r2SCAN gives CaRu<sub>2</sub>SiGe (space group I4mm) (in the unit cell of CaCo<sub>2</sub>SiGe) a ⟨d<sub>NN</sub>⟩ of 2.454 Å and a ⟨d⟩ from the Ru site to its 4 NNs of 2.346 Å.
HSE06 predicts that Mg5ZnS2Te4 (space group P3m1) (+2.4% biaxial strain in the (0001) plane, other dimensions held) has a ⟨d<sub>NN</sub>⟩ of 2.624 Å, a d<sub>min</sub>(S–first shell) of 2.361 Å and a maximum distance from S to its first-shell neighbors of 2.639 Å.
r2SCAN gives Nb₂WCN₂ (space group Amm2) (strained +1.5% in shear between [010] and [001]) a ⟨d<sub>NN</sub>⟩ of 2.196 Å, a d<sub>min</sub>(C–first shell) of 2.220 Å and a maximum distance from C to its first-shell neighbors of 2.243 Å.
r2SCAN gives BaNiSn<sub>2</sub> (space group R-3m) (in the unit cell of BaPdSn<sub>2</sub>) a ⟨d<sub>NN</sub>⟩ of 2.958 Å and a ⟨d⟩ from the Ni site to its 6 NNs of 2.761 Å.
r2SCAN predicts that tetragonal zirconia (sheared by +1.5% between the [100] and [001] axes) has a ⟨d<sub>NN</sub>⟩ of 2.072 Å, a d<sub>min</sub>(Zr–first shell) of 2.071 Å and a maximum distance from Zr to its first-shell neighbors of 2.076 Å.
r2SCAN gives Ti<sub>6</sub>InGa (space group P-6m2) (in the unit cell of Ti<sub>6</sub>InBi) a ⟨d<sub>NN</sub>⟩ of 2.929 Å and a ⟨d⟩ from the Ga site to its 12 NNs of 2.945 Å.
PBEsol gives antiperovskite Gd<sub>3</sub>AlC (-3.6% biaxial strain in (001), no Poisson relaxation) a ⟨d<sub>NN</sub>⟩ of 2.561 Å, a d<sub>min</sub>(Gd–first shell) of 2.349 Å and a maximum distance from Gd to its first-shell neighbors of 2.436 Å.
r2SCAN predicts that Si<sub>7</sub>C (space group Amm2) (sheared by +3.38% between the [100] and [001] axes) has a ⟨d<sub>NN</sub>⟩ of 2.136 Å, a d<sub>min</sub>(C–first shell) of 1.993 Å and a maximum distance from C to its first-shell neighbors of 2.188 Å.